DFT results

| formula | system | method | remark | result |
|---|---|---|---|---|
| atomic F adsorbed on Mo(110) precovered with 10.7 F per nm² | 1.12 nm² cell | optB88-vdW//rev-vdW-DF2 | the same calculation in rev-vdW-DF2 missed its lab check on clean surfaces; the layer rearranges into a higher form than its reference, and a lower one may exist; the layer has a lower arrangement that the search missed | adsorption energy, with more negative values meaning stronger binding -4.97 eV; change in E_ads with respect to the pristine surface (positive = less strongly bound) 0.21 eV |
| CH₃CH(CH₃)NCHCH₃ on Al/Ni-terminated NiAl(110) | - | r2SCAN+rVV10//rev-vdW-DF2 | the same calculation in rev-vdW-DF2 missed its lab check | adsorption energy, with more negative values meaning stronger binding -1.11 eV; ΔEf (vs. CH₄(g), NH₃(g), H₂(g)) 4.02 eV |
| adsorbed H atom on the bare (110) surface of GaSb | adsorbate surface density 0.63 × 10¹⁸ m⁻² | rev-vdW-DF2//r2SCAN+rVV10 | the same calculation in r2SCAN+rVV10 missed its lab check; a self-trapped state could be lower; the gap nearly closes, so it's sensitive to the cell and method | Ead (negative values indicate attraction to the surface) -1.98 eV; ΔE_ads relative to ½ H₂(g) 0.45 eV |
| propane adsorbed on bare Cu(111) | molecular adsorption, coverage 1.14 nm⁻² | r2SCAN+rVV10 | this method missed its lab check | Ead (negative values indicate attraction to the surface) -0.40 eV |
| Rh(211) slab with adsorbed atomic Cl | - | RPBE//rev-vdW-DF2 | the same calculation in rev-vdW-DF2 missed its lab check | adsorption energy, with more negative values meaning stronger binding -3.40 eV; formation energy ΔEf with respect to gaseous HCl and H₂ -1.20 eV |
| NH3 adsorbed on amorphous HfO2 with 6.7 F per nm² | coverage 0.84 per nm², intact | rev-vdW-DF2//r2SCAN+rVV10 | not checked against measurements; one small patch, and a learned potential made the glass; the surface is metastable, as it has a lower form; a bond of the surface opens | Ead (negative values indicate attraction to the surface) -1.47 eV |
| adsorbed F₂ on β-Ga₂O₃(010) after fluorination to 2.9 terminal plus 8.7 bridging F per nm² | molecular adsorption, coverage 0.73 nm⁻² | RPBE-D3//r2SCAN+rVV10 | not checked against measurements; the surface is metastable, as it has a lower form; at best metastable, as a reacted form is lower in r2SCAN+rVV10 | Ead (negative values indicate attraction to the surface) -0.06 eV |
| acetylacetone (enol) adsorbed on hydroxylated rutile SnO2(110), with 4.7 terminal OH and 4.7 bridging OH per nm² | molecular adsorption, coverage 0.78 nm⁻² | ωB97M-V//r2SCAN+rVV10 | not checked against measurements; depends on the slab's thickness | Ead (negative values indicate attraction to the surface) -0.79 eV |
| hydroxylated monoclinic ZrO₂(-111) (4.5 bridging OH per nm²) with adsorbed NO | molecular adsorption, coverage 0.75 nm⁻² | r2SCAN+rVV10 | not checked against measurements | Ead (negative values indicate attraction to the surface) -0.51 eV |
| SiH3(NMe2) adsorbed on bare β-Mo2N(001) | molecular adsorption, coverage 0.69 nm⁻² | rev-vdW-DF2 | the same calculation in r2SCAN+rVV10 missed its lab check; partly dissociated, with a bond stretched by over 18%; the surface is metastable, as it has a lower form; at best metastable, as a reacted form is lower in r2SCAN+rVV10 | Ead (negative values indicate attraction to the surface) -3.15 eV |
| (2,4-dimethylpentadienyl)(ethylcyclopentadienyl)ruthenium adsorbed on bare RuAl(110) | molecular adsorption, coverage 1.00 nm⁻² | vdW-DF2 | the same calculation in r2SCAN+rVV10 missed its lab check; partly dissociated, with a bond stretched by over 18% | Ead (negative values indicate attraction to the surface) -0.51 eV |
| HfCl₄ on Cl- and NH-terminated β-Si₃N₄(0001) (6.0 and 6.0 per nm², respectively) | molecular adsorption, coverage 0.67 nm⁻² | RPA@PBEsol//r2SCAN+rVV10 | not checked against measurements | Ead (negative values indicate attraction to the surface) -0.29 eV |